Calculated properties

Compound	Symmetry	Method	Result
CuHF3	#14	r²SCAN+U	magnitude of the H quadrupole coupling constant 0.098 MHz; frequency of the uppermost H NQR line 0.076 MHz
Ca2Cu7Zn	P-4m2	DFT-r2SCAN	magnitude of the Zn quadrupole coupling constant 4.59 MHz; frequency of the uppermost Zn NQR line 1.38 MHz
TiVMo2O6	#146	r²SCAN+U	magnitude of the V quadrupole coupling constant 0.413 MHz; frequency of the uppermost V NQR line 0.089 MHz
Ca2MnGeO6	#14	r²SCAN+U	magnitude of the Mn quadrupole coupling constant 2.58 MHz; frequency of the uppermost Mn NQR line 0.722 MHz; EFG tensor eigenvalue Vzz for Ge -0.36 ×10²¹ V/m²; Ge quadrupolar asymmetry parameter ηQ 0.81; magnitude of the Ge quadrupole coupling constant 1.73 MHz; frequency of the uppermost Ge NQR line 0.272 MHz
TlY2CuSe4	Cmcm	r²SCAN+rVV10	magnitude of the Cu quadrupole coupling constant 12.4 MHz; frequency of the uppermost Cu NQR line 7.04 MHz
Ni7GaB2	#139	DFT-r2SCAN	magnitude of the B quadrupole coupling constant 0.170 MHz; frequency of the uppermost B NQR line 0.085 MHz
EuAsO2Cl	#11	DFT-r2SCAN	magnitude of the As quadrupole coupling constant 218 MHz; frequency of the uppermost As NQR line 121 MHz; EFG tensor eigenvalue Vzz for Cl -1.79 ×10²¹ V/m²; Cl quadrupolar asymmetry parameter ηQ 0.46; magnitude of the Cl quadrupole coupling constant 3.54 MHz; frequency of the uppermost Cl NQR line 1.83 MHz
Sr2Zn	#139	DFT-r2SCAN	magnitude of the Zn quadrupole coupling constant 0.674 MHz; frequency of the uppermost Zn NQR line 0.202 MHz
K2URuO6	#225	DFT-r2SCAN	magnitude of the Ru quadrupole coupling constant 90.8 MHz; frequency of the uppermost Ru NQR line 27.3 MHz; EFG tensor eigenvalue Vzz for O 6.55 ×10²¹ V/m²; O quadrupolar asymmetry parameter ηQ 0.28; magnitude of the O quadrupole coupling constant 4.05 MHz; frequency of the uppermost O NQR line 1.20 MHz
ScTaRu	#63	DFT-r2SCAN	magnitude of the Ta quadrupole coupling constant 987 MHz; frequency of the uppermost Ta NQR line 211 MHz; EFG tensor eigenvalue Vzz for Ru 0.95 ×10²¹ V/m²; Ru quadrupolar asymmetry parameter ηQ 0.95; magnitude of the Ru quadrupole coupling constant 10.5 MHz; frequency of the uppermost Ru NQR line 2.81 MHz
NbTe2I2	#12	r²SCAN+rVV10	magnitude of the I quadrupole coupling constant 656 MHz; frequency of the uppermost I NQR line 177 MHz
MgZr2Al	#123	DFT-r2SCAN	magnitude of the Zr quadrupole coupling constant 14.6 MHz; frequency of the uppermost Zr NQR line 3.93 MHz; EFG tensor eigenvalue Vzz for Al -1.39 ×10²¹ V/m²; Al quadrupolar asymmetry parameter ηQ 0.00; magnitude of the Al quadrupole coupling constant 4.92 MHz; frequency of the uppermost Al NQR line 1.47 MHz